{"formula": "LuNi2B2C", "sg": "I4/mmm", "case": "at 6 GPa", "xc": "optB86b-vdW", "DOS within ~0.2 eV of E_F [states/eV per atom]": 0.481}
{"formula": "TiTaAl4", "sg": "Amm2", "xc": "PET-MAD-S 1.6 (machine-learned potential)", "remark": "without LO-TO splitting", "highest Γ-point phonon frequency [cm⁻¹]": 363}
{"formula": "cubic double perovskite Sr2CdWO6", "case": "at 2 GPa", "xc": "PBEsol", "average electron effective mass [mₑ]": 1.94}
{"formula": "In4Al2P3Sb3", "sg": "P3m1", "xc": "MACE-MPA-0 (machine-learned potential)", "volume [Å³ per atom]": 29.1}
{"formula": "WAs", "sg": "P63mc", "xc": "PBE", "DOS within ~0.2 eV of E_F [states/eV per atom]": 0.991, "mean Fermi speed [10⁵ m/s]": 3.351}
{"formula": "CdPO3", "sg": "R3", "case": "+1.2% uniaxial strain along [0001]", "xc": "PBEsol", "strain-induced change in total energy [meV/atom]": 0.204, "stress along the uniaxial loading direction (positive for tension) [GPa]": 0.426}
{"formula": "theta-Al2O3", "case": "+3.38% shear strain between [001] and [010]", "xc": "HSE06+D3(BJ)", "computed band-gap energy [eV]": 6.28, "measured": "unstrained Al2O3 (θ, C2/m): band gap = 7.4 eV"}
{"formula": "AlScO3", "sg": "P3m1", "xc": "WC", "remark": "doubtful", "hole effective mass (harmonic mean over directions) [mₑ]": 5.238}
{"formula": "NbZrGeO6", "sg": "P3m1", "xc": "WC", "remark": "doubtful: it includes the strain energy of another functional's geometry", "formation energy from the elements [eV/atom]": -2.54}
{"formula": "Mg3As2", "sg": "Pn-3m", "case": "+2.4% biaxial strain in the (001) plane", "xc": "r2SCAN", "calculated density [g cm⁻³]": 3.057, "average nearest-neighbour interatomic distance [Å]": 2.699, "shortest bond length from As to its first coordination sphere [Å]": 2.699, "distance from As to its farthest first-shell neighbor [Å]": 2.699, "ε_zz (z normal to the (001) plane) [%]": -1.401, "measured": "unstrained Mg3As2 (cubic, Ia-3): density = 3.148 g/cm³ (298 K)"}
{"formula": "B2NSb", "sg": "R3m", "xc": "PBE", "DOS within ~0.2 eV of E_F [states/eV per atom]": 0.205, "mean Fermi speed [10⁵ m/s]": 4.641}
{"formula": "Ga5AlN6", "sg": "R3", "case": "-0.5% uniaxial strain along [0001]", "xc": "r2SCAN", "volume [Å³ per atom]": 11.2}
{"formula": "ZrWO5", "sg": "Pm", "xc": "HSE06@PBE", "computed E_g^dir [eV]": 2.527}
{"formula": "CdHfMoO6", "sg": "P312", "xc": "PET-MAD-S 1.6 (machine-learned potential)", "VRH shear modulus G [GPa]": 45.85, "aggregate Young's modulus Y (VRH) [GPa]": 122.7, "elastic constant C11 [GPa]": 270.7, "elastic constant C12 [GPa]": 156.1, "elastic constant C13 [GPa]": 73.47, "elastic constant C33 [GPa]": 124.1}
{"formula": "R8 Si", "case": "at 5 GPa", "xc": "PBE", "relative change in volume ΔV/V_0 [%]": -5.425}
{"formula": "RbOs2O6", "sg": "Fd-3m", "case": "-3% uniaxial strain along [001]", "xc": "PBEsol", "calculated density [g cm⁻³]": 7.236, "average nearest-neighbour interatomic distance [Å]": 2.032, "shortest bond length from Os to its first coordination sphere [Å]": 1.901, "distance from Os to its farthest first-shell neighbor [Å]": 1.922, "average Poisson strain [%]": 0.900}
{"formula": "GaB3N3P", "sg": "P3m1", "xc": "PBE+D3(BJ)", "volume [Å³ per atom]": 10.8}
{"formula": "TiCo2Al2", "sg": "I4/mmm", "case": "+2% biaxial strain in the (001) plane", "xc": "LAK", "net spin moment [Bohr magnetons per atom]": 0.69}
{"formula": "α-CdSO4", "sg": "Pmn21", "case": "-4.5% uniaxial strain along [001]", "xc": "MACE-MPA-0 (machine-learned potential)", "strain-induced change in total energy [meV/atom]": 5.097, "stress along the uniaxial loading direction (positive for tension) [GPa]": -2.939}
{"formula": "SrPbTi2O6", "sg": "Imm2", "case": "+3% uniaxial strain along [001]", "xc": "LDA+U", "average electron effective mass [mₑ]": 0.94}
{"formula": "Ba2MnOF6", "sg": "Cc", "xc": "PBE+U", "a-axis lattice constant [Å]": 11.46, "cell length b [Å]": 9.421, "c-axis lattice parameter [Å]": 7.047, "cell angle beta (conventional cell) [°]": 125.7}
{"formula": "fluorite-type PtSn2", "xc": "PBEsol", "elastic constant C44 [GPa]": 23.70}
{"formula": "Sr2TaSnO6", "sg": "P4/mmm", "xc": "AM05", "remark": "doubtful: it includes the strain energy of another functional's geometry", "formation energy from the elements [eV/atom]": -2.45}
{"formula": "LuYAl2O6", "sg": "I-42m", "case": "on the lattice of LaYAl2O6", "xc": "PBEsol", "computed E_g^dir [eV]": 3.630}